rhombohedral ZnCu$_2$AgSc$_4$ (R$\bar{3}$m), V$_{\mathrm{Ag}}^{0}$, 32-atom cell; GGA-PBEsol; N(E) within ~0.4 eV of E$_F$ 0.936 states/eV per atom
YSi2 (P6/mmm), Re substituting for Y, 25% Re; GGA-PBEsol; N(E) within ~0.4 eV of E$_F$ 0.416 states/eV per atom
monoclinic Zr$_4$Hf$_3$N$_7$ (C2/m); LDA; N(E) within ~0.4 eV of E$_F$ 0.317 states/eV per atom
orthorhombic PtMgP (Pmc2$_1$), B$_{\mathrm{P}}$ (site 1 of 2), 1 in 8; r2SCAN+SOC; N(E) within ~0.4 eV of E$_F$ 0.208 states/eV per atom
Ca2Cu7Al3 (P2/m), Hg substituting for Al (next to 2 Al and 6 Cu), 1 in 6; LDA; N(E) within ~0.4 eV of E$_F$ 0.435 states/eV per atom
WC-type NbN, Au$_{\mathrm{Nb}}$, 1 in 27; vdW-DF2 (remark: doubtful: the average over energy may be far from the value at the Fermi level itself, and can even change the other way); N(E) within ~0.4 eV of E$_F$ 0.147 states/eV per atom
NbPtB (Cmcm), Ga substituting for B, 1 in 10; r²SCAN; N(E) within ~0.4 eV of E$_F$ 0.394 states/eV per atom
tetragonal Co$_5$Fe$_2$Ti (I4/mmm), V$_{\mathrm{Co}}^{0}$ (14-fold site), 32-atom cell; r²SCAN (remark: doubtful); N(E) within ~0.4 eV of E$_F$ 0.614 states/eV per atom; spin polarisation in the vicinity of the Fermi level -13.28 %; total spin magnetic moment of the cell 50.46 μB; largest local spin magnetic moment μ$_{spin}$ 3.057 μB
tetragonal GaIn$_8$ (I4/mmm); LDA (remark: doubtful); N(E) within ~0.4 eV of E$_F$ 0.405 states/eV per atom
HfPd9Sn2 (P4/mmm), As substituting for Sn, 1 in 4; r²SCAN; N(E) within ~0.4 eV of E$_F$ 0.303 states/eV per atom
rhombohedral CuPd (R$\bar{3}$m), C$_{\mathrm{i}}^{0}$, 32-atom cell; GGA-PBEsol; N(E) within ~0.4 eV of E$_F$ 0.502 states/eV per atom
A15 Cr$_3$Si, Mn$_{\mathrm{Cr}}$, 1 in 24; HLE17; N(E) within ~0.4 eV of E$_F$ 0.802 states/eV per atom
rhombohedral CuIr$_2$Sc$_4$Mg (R$\bar{3}$m), Ir$_{\mathrm{Sc}}^{0}$ (next to 1 Cu, 4 Ir, 3 Mg and 6 Sc), 32-atom cell; r2SCAN+SOC; N(E) within ~0.4 eV of E$_F$ 0.585 states/eV per atom
monoclinic Sn$_2$Au$_9$Ba$_3$ (C2/m); GGA-PBEsol; N(E) within ~0.4 eV of E$_F$ 0.358 states/eV per atom
triclinic Ga$_2$La$_8$Si (P$\bar{1}$); HSE03; N(E) within ~0.4 eV of E$_F$ 0.881 states/eV per atom
tetragonal Nb$_2$Te (P4/nmm), Nb$_{\mathrm{Te}}^{0}$, 24-atom cell; HSE06+D3(BJ); N(E) within ~0.4 eV of E$_F$ 0.488 states/eV per atom
tetragonal Zn$_2$Rh$_4$CdGe (P4/mmm); GGA-PBEsol; N(E) within ~0.4 eV of E$_F$ 0.371 states/eV per atom
tetragonal Al$_2$AgSc$_2$ (P4/mbm), Au$_{\mathrm{Ag}}$, 1 in 6; r2SCAN+SOC; N(E) within ~0.4 eV of E$_F$ 0.642 states/eV per atom
Hf3Pd4Ge2Si2 (C2/m), neutral Pd vacancy, 33-atom cell; r²SCAN; N(E) within ~0.4 eV of E$_F$ 0.315 states/eV per atom
tetragonal AuZr$_2$HfN (P4/mmm); optB86b-vdW; N(E) within ~0.4 eV of E$_F$ 0.656 states/eV per atom; excess enthalpy over a mechanical mixture of Pm$\bar{3}$m Hf$_3$AuN and Pm$\bar{3}$m Zr$_3$AuN -0.619 meV atom⁻¹
rhombohedral AlCr$_3$Nb$_2$ (R$\bar{3}$m); GGA-PBEsol; N(E) within ~0.4 eV of E$_F$ 0.638 states/eV per atom
CoCuIn2 (P6/mmm), Cd substituting for In (next to 6 Cu), 1 in 18; GGA-PBEsol; N(E) within ~0.4 eV of E$_F$ 0.716 states/eV per atom; spin polarisation in the vicinity of the Fermi level -49.92 %; largest local spin magnetic moment μ$_{spin}$ 1.044 μB
tetragonal Al$_5$Y$_4$La (P4/mmm); r²SCAN; N(E) within ~0.4 eV of E$_F$ 0.415 states/eV per atom
WCo (P63/mmc); vdW-DF3-opt2; N(E) within ~0.4 eV of E$_F$ 0.927 states/eV per atom